## clean molybdenum (110) surface, reaction PhSH → S* + C6H5* + H* (in which further bonds part too; PhSH = benzenethiol), 1.12 nm² cell
rev-vdW-DF2//r2SCAN+rVV10 results
remark: not checked against measurements; other bonds change too
reaction energy (from the separated reactants to the adsorbed products): -5.97 eV

## pristine (100) surface of TiN, reaction [C2H5O]* + HfCl4 → Cl* + [C2H5O]HfCl3 at a full inhibitor layer of ethanol (bound by EtOH → C2H5O* + ½ H2; 6.7 per nm²), 1.78 nm² cell
r2SCAN+rVV10 results
remark: not checked against measurements
reaction energy (from the separated reactants to the separated products): 0.19 eV

## surface step AlI* + H* → Al* + HI* on the Al/Ir-terminated IrAl(110) surface
rev-vdW-DF2 results
remark: this method puts whole depositions too far uphill
reaction energy (each species adsorbed separately): 2.03 eV

## the reaction CH3CH2CH* → CH3CH2C* + H* on Ru/Si-terminated CsCl-type RuSi(110)
RPBE//rev-vdW-DF2 results
remark: not checked against measurements
reaction energy (each species adsorbed separately): -0.04 eV

## amorphous SiO2 with a surface OH concentration of 4.1 per nm², reaction O-H* + O-Hf(NEt2)3* → (O)2Hf(NEt2)2* + HNEt2 (later ligand exchange; following O-H* + Hf(NEt2)4 → O-Hf(NEt2)3* + HNEt2; the grafted Hf is bonded to one O of the surface), 1.45 nm² cell
RPBE//r2SCAN+rVV10 results
remark: not checked against measurements; may be largely strain; one patch of a glass that a learned potential made
reaction energy (to the separated products): -0.70 eV
reaction energy (to the adsorbed products, before desorption): -0.07 eV
desorption energy of the gaseous product: -0.62 eV

## elementary step SiH3OC(CF3)(CHC(CF3)(O))* → SiH3* + hfac* over Cu(111), hfac: hexafluoroacetylacetonate
r2SCAN+rVV10//rev-vdW-DF2 results
remark: not checked against measurements
reaction energy (each species adsorbed separately): 0.10 eV

## dissociation step *CCO → *CO + *C on the (211) facet of Ir
optB88-vdW//rev-vdW-DF2 results
remark: not checked against measurements
reaction energy (each species adsorbed separately): -1.14 eV

## reaction Cu(CF3C(O)CC(CF3)O)* → Cu* + CF3C(O)CC(CF3)O* on Al-terminated θ-CuAl2(001)
rev-vdW-DF2 results
remark: this method puts whole depositions too far uphill; the surface itself rearranges
reaction energy (each species adsorbed separately): -0.29 eV